Crystal; Case; Method; Remark; Result
wurtzite polymorph of GaN with 2.08 vacancies per 100 cation sites charge-balanced by 2.08 vacancies per 100 N sites; relaxed lattice, Ga47N47 simulation cell, single ferroelectric domain; LDA; "not checked against measurements; the gap is narrow, which makes responses unsure"; "piezoelectric coefficient d33 3.0 pm/V; piezoelectric coefficient d31 -1.7 pm/V; piezoelectric coefficient d15 -3.8 pm/V; effective thin-film piezoelectric constant d33,f, clamped in plane, along c 2.09 pm/V"
initially bare wurtzite ZnO(10-10), after adsorbing 3.0 HF per nm²; 1.34 nm² cell; r²SCAN+rVV10; -; "vacuum-referenced valence-band maximum (VBM) of the slab -7.06 eV; vacuum-aligned CBM energy of the slab -5.74 eV"
decomposition of adsorbed CH3CH to adsorbed CH3 and adsorbed CH on Co/Si-terminated CoSi(100); -; RPBE//rev-vdW-DF2; not checked against measurements; ΔE of reaction with adsorbates at infinite separation 0.24 eV
the aqueous cleavage of the Si-Si bond of Si(SiH3)2(OH)-SiH3 (a cluster model of silicon) by HF with H3O⁺; 3 further explicit waters, etchant at 1 mol/L, its parts already together, associative path; ωB97M-V/SMD//B3LYP-D4; "this method missed its lab check; a structure keeps a stray imaginary mode"; free energy of the product complex with respect to the isolated reactants at 25 °C -88.6 kJ mol⁻¹